First-principles data

B3LYP-D4/C-PCM with no outer waters gives [Ce(C$_{2}$H$_{4}$NO$_{2}$)(H$_{2}$O)$_{7}$]²⁺(aq) (tricapped trigonal prismatic, doublet, ligand bound by 2 carboxyl O; ligand, in any protonation state: glycinate) a smallest bond length r(Ce–O) to a ligand carboxyl group of 2.532 angstrom, a greatest interatomic distance between cerium and a carboxyl oxygen bonded to it of 2.613 angstrom, a shortest cerium–water bond length of 2.590 angstrom and a longest Ce–water bond distance of 2.628 angstrom. B3LYP-D4/C-PCM with no outer waters predicts that aqueous [Ce(C2H5NO2)(OH)(H2O)5]³⁺ (distorted dodecahedral, singlet, ligand bound by 2 carboxyl O, protonated at amine N; ligand, in any protonation state: glycinate) has a smallest bond length r(Ce–O) to a ligand carboxyl group of 2.477 angstrom, a greatest interatomic distance between cerium and a carboxyl oxygen bonded to it of 2.503 angstrom, a Ce–O(hydroxide) bond distance of 2.049 angstrom, a shortest cerium–water bond length of 2.469 angstrom and a longest Ce–water bond distance of 2.501 angstrom.